Calculations on PbTe3 (100) (P4/nmm) (film 11.2 angstroms in thickness) with optPBE-vdW yield a γ_surf of 0.37 J/m2.
Calculations on Pt8PdAl2 (100) (C2/m) (film 13.3 angstroms in thickness) with DFT-PBEsol yield a γ_surf of 2.14 J/m2.